the reactant-complex minimum on the gas-phase potential energy surface for Si(CH3)3(OCH3) + Si(O)(OSiH3)3 → Si(CH3)3(OCH2) + Si(OH)(OSiH3)3 (doublet; second reactant: a molecular model of a non-bridging oxygen, which is an Si-O radical; surface modeled: silica) was studied in ωB97X-D3(BJ), where its entropy relative to the separated reactants at 298 K and 1 bar equals -217.0 J/(mol K), its Hirshfeld charge of the first reactant fragment equals 0.14 e and its net unpaired spin population on the atoms from the first reactant equals 0.10. Within ωB97X-D3(BJ), the reactant complex of the gas-phase oxidative addition Rh(CH2CHCH2)(CO) + H2O → RhH(CH2CHCH2)(OH)(CO) (singlet) is found to have an entropy relative to the separated reactants at 298 K and 1 bar of -135.2 J/(mol K) and a Hirshfeld charge of the first reactant fragment of -0.17 e. Within ωB97X-D3(BJ), an intermediate of the gas-phase ligand exchange ZnCl2 + AlI3 → ZnClI + AlClI2 (singlet, with both the old and the new bonds) is found to have an entropy relative to the separated reactants at 298 K and 1 bar of -150.8 J/(mol K), a Zn–I bond length (additional bond between the reactants) of 2.69 Å, a MBO(Zn–I) for the additional bond between reactants 1 and 2 of 0.58 and a Hirshfeld charge of the first reactant fragment of -0.08 e. the product complex (PC) for the silylation Rh(CH2CHCH2)3(g) + SiH4(g) → Rh(CH2CHCH2)2(SiH3)(g) + CH3CHCH2(g) (spin-zero state) was studied in ωB97X-D3(BJ), where its entropy relative to the separated reactants at 298 K and 1 bar equals -148.9 J/(mol K), its C–Si bond length (additional bond between the reactants) equals 2.77 Å, its MBO(C–Si) for the additional bond between reactants 1 and 2 equals 0.15 and its Hirshfeld charge of the first reactant fragment equals 0.14 e. the product complex for the gas-phase ligand-exchange reaction Ga(C2H5)3 + Al(CH3)3 → Ga(C2H5)2(CH3) + Al(C2H5)(CH3)2 (spin-zero state) was studied in ωB97X-D3(BJ), where its entropy relative to the separated reactants at 298 K and 1 bar equals -199.8 J/(mol K), its Ga–Al bond length (additional bond between the reactants) equals 2.54 Å, its MBO(Ga–Al) for the additional bond between reactants 1 and 2 equals 0.25, its Ga–C bond length (additional bond between the reactants) equals 2.18 Å, its MBO(Ga–C) for the additional bond between reactants 1 and 2 equals 0.54 and its Hirshfeld charge of the first reactant fragment equals -0.09 e. Within ωB97X-D3(BJ), the reactant complex of the gas-phase ligand exchange SiH3N(CH3)2 + Al(C2H5)3 → SiH2(CH2CH3)(N(CH3)2) + AlH(C2H5)2 (spin-zero state) is found to have an entropy relative to the separated reactants at 298 K and 1 bar of -203.4 J/(mol K), a N–Al bond length (additional bond between the reactants) of 2.08 Å, a MBO(N–Al) for the additional bond between reactants 1 and 2 of 0.43 and a Hirshfeld charge of the first reactant fragment of 0.31 e. Within ωB97X-D3(BJ), the reactant complex (RC) for the insertion reaction MoOF4 + SiF2 → MoO(SiF3)F3 in the gas phase (spin-zero state) is found to have an entropy relative to the separated reactants at 298 K and 1 bar of -150.5 J/(mol K), a Mo–F bond length (additional bond between the reactants) of 2.35 Å, a MBO(Mo–F) for the additional bond between reactants 1 and 2 of 0.23 and a Hirshfeld charge of the first reactant fragment of 0.06 e. Within ωB97X-D3(BJ), the reactant complex of the gas-phase reaction MoO2Br2 + Si(O)(OSiH3)2 → MoO2(OSiBr(OSiH3)2)Br (singlet; second reactant: a molecular model of a silanone, which is an Si=O; surface modeled: silica) is found to have an entropy relative to the separated reactants at 298 K and 1 bar of -196.2 J/(mol K), a length of the shorter additional bond between the reactants (Mo-O) of 2.30 Å, a Mayer BO (Mo-O, shorter additional reactant–reactant bond) of 0.23, a Mo–O bond length for the longer additional bond between the two reactants of 2.35 Å, a Mayer bond order of the longer additional Mo-O bond between the two reactants of 0.21 and a Hirshfeld charge of the first reactant fragment of 0.20 e.